Simulation summary

1. tetragonal AuNiPtZn [P4/mmm, no. 123], spins ferromagnetic: LDA (remark: doubtful: it includes the strain energy of another functional's geometry) E_form -0.21 eV/atom
2. TiRhCoGe [R3m], -1.6% biaxial strain in the (0001) plane: HSE06 max. atomic spin moment m_s 1.744 μB
3. orthorhombic Al₄BaS₈Sr [C222, no. 21], +1% biaxial strain in the (100) plane: TPSSh computed E_g (direct) 4.848 eV
4. rhombohedral MoTa₂W₄ [R3̄m, no. 166], -1.2% uniaxial strain along [0001]: r2SCAN length of lattice vector a 4.530 Å, unit cell dimension c 19.32 Å, density 17.30 g/cm³, average distance from each atom to its closest neighbor 2.721 Å, minimum first-shell coordination distance d_min of Mo 2.731 Å, maximum first-shell bond length around molybdenum 2.769 Å